First-principles data

| compound | space group | case | method | remark | result |
|---|---|---|---|---|---|
| splitting of surface-bound N2H4 into 2 surface-bound NH2 fragments on iridium(111) with a pre-existing fluorine coverage of 13.6 atoms per nm² | - | cell cross-section 1.03 nm^2 | rev-vdW-DF2 | this method missed its lab check on clean surfaces' barriers; no saddle, and the path may rise further | Ea along the proposed path (from the adsorbed reactant) 0.84 eV; energy at the proposed path's maximum minus that of the non-interacting adsorbed products 0.70 eV |
| tetragonal strontium titanate | I4/mcm, no. 140 | Al dopant on a Ti site (Al_Ti), charge 0, spin 1/2, about C1 symmetry, nucleus: O with 2 Ti at 1.91 to 2.04 Å and 2 Sr at 2.65 to 2.73 Å, 2.72 Å from the atom with the most spin | DFT-HSE06 | this charge is never the stable one; some of the distortion may be the host's own | ¹⁷O isotropic hyperfine coupling constant -8.10 MHz; uniaxial hyperfine constant b of the oxygen-17 nucleus (A∥ = a + 2b) -9.62 MHz; nuclear quadrupole coupling constant of ¹⁷O -1.54 MHz; EFG asymmetry (Vxx − Vyy)/Vzz 0.84; Voronoi atomic spin population ρ 0.056 electrons; site-projected net spin of s character (PAW sphere) 0.001 electrons |
| dissociative ionization of gaseous PtS by electron impact to form Pt⁺ + S + 2 e⁻ | - | - | B2GP-PLYP-D3(BJ)//ωB97X-D3(BJ) | not checked against measurements; includes a large, rough spin-orbit shift | 0 K thermochemical threshold energy 13.04 eV |
| AlCl₃ adsorbate on Si(111) with a complete Si–F termination layer | - | coverage 0.87 per nm², intact | r2SCAN+rVV10 | not checked against measurements; an idealized termination; counts from the monomer, though the vapour can be largely dimers | binding energy to the surface (negative if bound) -0.59 eV |